Calculated properties

Within r²SCAN, Ca3Ni2Rh7B6 (space group Cmmm) (no spin) is found to have a volume of 13 Å³ per atom. Within r²SCAN+U, VLiF₆ (space group R3̄, no. 148) is found to have a net moment of 0.0 μB per atom.